Calculated properties

At the DFT-r2SCAN level, LaY3Al4O12 (space group R32) shows an average atomic basin volume of lanthanum from Bader analysis of 16.1 Å^3, an average atomic basin volume of yttrium from Bader analysis of 12.1 Å^3, an average atomic basin volume of aluminum from Bader analysis of 3.1 Å^3 and an average atomic basin volume of oxygen from Bader analysis of 11.8 Å^3. At the r2SCAN+U level, MnCr2F8 (space group I-42m) shows an average atomic basin volume of manganese from Bader analysis of 10.2 Å^3, an average atomic basin volume of chromium from Bader analysis of 7.5 Å^3 and an average atomic basin volume of fluorine from Bader analysis of 12.2 Å^3.